compound; space group; method; formation energy [eV per atom]
NiPtIr2Si4; Pm, monoclinic; PBE; -0.7